r²SCAN+rVV10 run on C4H4O4N4 (Pna2_1, #33) finished: position of the hole polaron level relative to the valence band edge = 0.65 eV, STH binding energy = 0.25 eV
DFT (r2SCAN) run on K3PdH3 (P4_2/mnm, #136) finished: position of the hole polaron level relative to the valence band edge = 1.30 eV, STH binding energy = 0.61 eV
DFT (r2SCAN) run on Na2Ba2(O2)3 (P21/c) finished: position of the hole polaron level relative to the valence band edge = 2.60 eV, STH binding energy = 1.15 eV
DFT (r2SCAN) run on ScSbO3 (Pnma) finished: position of the hole polaron level relative to the valence band edge = 1.17 eV, STH binding energy = 0.39 eV
DFT (r2SCAN) run on K15Ga7Al8O27(NH)(OH)F3 (P1) finished: position of the hole polaron level relative to the valence band edge = 2.35 eV, STH binding energy = 1.17 eV
DFT (r2SCAN) run on K8Zn4Ge4O15(O2) (P21) finished: position of the hole polaron level relative to the valence band edge = 2.72 eV, STH binding energy = 1.27 eV
DFT (r2SCAN) run on HoPaO4 (R-3m) finished: position of the hole polaron level relative to the valence band edge = 1.59 eV, STH binding energy = 0.50 eV
DFT (r2SCAN) run on AgTeO3 (P2_1/c, #14) finished: position of the hole polaron level relative to the valence band edge = 1.15 eV, STH binding energy = 0.51 eV
r²SCAN+rVV10 run on Mg3Zn12AlOF31 (P1, #1) finished: position of the hole polaron level relative to the valence band edge = 3.17 eV, STH binding energy = 1.54 eV
DFT (r2SCAN) run on Rb4Ba4TiNb2WO15(O2) (P1, #1) finished: position of the hole polaron level relative to the valence band edge = 2.31 eV, STH binding energy = 0.94 eV
DFT (r2SCAN) run on Ca3SiO5 (P63mc) finished: position of the hole polaron level relative to the valence band edge = 1.91 eV, STH binding energy = 0.78 eV
r²SCAN+rVV10 run on Cs2WO(O2)F4 (P-1, #2) finished: position of the hole polaron level relative to the valence band edge = 2.83 eV, STH binding energy = 1.34 eV
DFT (r2SCAN) run on Na8GaAl4HSi6BO26F (P1) finished: position of the hole polaron level relative to the valence band edge = 3.43 eV, STH binding energy = 1.68 eV
DFT (r2SCAN) run on Na2Sr3(O2)4 (C2/m, #12) finished: position of the hole polaron level relative to the valence band edge = 2.60 eV, STH binding energy = 1.08 eV
r²SCAN+rVV10 run on H3P7O9 (P1, #1) finished: position of the hole polaron level relative to the valence band edge = 1.48 eV, STH binding energy = 0.59 eV
DFT (r2SCAN) run on Zn7Ge(SH)8Cl8 (P1, #1) finished: position of the hole polaron level relative to the valence band edge = 2.50 eV, STH binding energy = 1.13 eV
r²SCAN+rVV10 run on La3CuSnSe7 (P63) finished: position of the hole polaron level relative to the valence band edge = 0.23 eV, STH binding energy = 0.01 eV
DFT (r2SCAN) run on Na5NdO4 (Immm, #71) finished: position of the hole polaron level relative to the valence band edge = 1.77 eV, STH binding energy = 0.67 eV